Simulation summary

We ran r²SCAN on a Ga atom (bonded to 4 O; 3.64 Å from the defect) at interstitial H (charge -1; as H on metal; nearest metals Zn at 1.6 Å, Zn at 1.7 Å, In at 2.3 Å, Ga at 3.3 Å and Zn at 3.5 Å) in InGaZnO4 in a low-density amorphous state at 5.53 g/cm³ (remark: such values missed their lab check; a learned potential made the glass; usually not the lowest form at this charge) and found that its NQCC C_Q for Ga-71 is 14.5 MHz and its electric field gradient asymmetry parameter is 0.67.